{"formula": "WPo3Se8", "sg": "R-3m, no. 166", "xc": "r²SCAN+rVV10", "formation enthalpy [eV per atom]": -0.11}
{"formula": "Pt2NiCu3", "sg": "C2/m, no. 12", "xc": "PET-OMat-S (machine-learned potential)", "formation enthalpy [eV per atom]": -0.12}
{"formula": "VPtS2Se2", "sg": "Pm, no. 6", "xc": "rev-vdW-DF2", "formation enthalpy [eV per atom]": -0.57}
{"formula": "Ru2CuAl6", "sg": "C2/m, no. 12", "case": "ordered C2/m structure", "xc": "OFR2", "remark": "doubtful: it includes the strain energy of another functional's geometry", "formation enthalpy [eV per atom]": -0.28}
{"formula": "Pb5ZnSe6", "sg": "C2/m, no. 12", "xc": "PBEsol", "formation enthalpy [eV per atom]": -0.49}
{"formula": "Zn2SiSe4", "sg": "I-42d, no. 122", "xc": "PBEsol", "formation enthalpy [eV per atom]": -0.44}
{"formula": "n-decane (C10H22)", "xc": "r²SCAN+D3(BJ)", "formation enthalpy [eV per atom]": -0.22}
{"formula": "HfGa2F8", "sg": "C2/m", "xc": "PET-MAD-S 1.6 (machine-learned potential)", "formation enthalpy [eV per atom]": -3.20}
{"formula": "GaAl4PSb4", "sg": "R3m, no. 160", "xc": "LDA", "remark": "doubtful: it includes the strain energy of another functional's geometry", "formation enthalpy [eV per atom]": -0.19}
{"formula": "VMo2Si2C5", "sg": "P3m1, no. 156", "xc": "PBEsol", "formation enthalpy [eV per atom]": 0.25}
{"formula": "Ni5Si", "sg": "P-62m", "xc": "PBEsol", "formation enthalpy [eV per atom]": -0.33}
{"formula": "tantalum oxytribromide", "sg": "Aem2, no. 39", "xc": "r²SCAN+D3(BJ)", "formation enthalpy [eV per atom]": -1.75}